DFT results

1. Cu(111), 400 °C, 100 Pa: VASP (RPBE) (remark: counted from water less hydrogen) energy of adsorbed oxygen 1.02 eV
2. Th2CTeSe (space group P3m1): r2SCAN+D4 volume 28.6 A^3/atom
3. a hole in corundum Al2O3 at strains of −2% and 0%: HSE with exact exchange tuned to Koopmans' condition for each design polaron stabilization energy 0.659 eV, hopping activation energy E_a 0.134 eV, optical ionization energy 2.44 eV, energy remaining after the hole is removed 0.000 eV
4. SiH3(NCC(F)(F)F), 200 °C: B3LYP-D3(BJ) energies with OrbMol vibrations in transition-state theory and a hole-coating simulation log10 fractional coverage, slower-reacting surface -3.61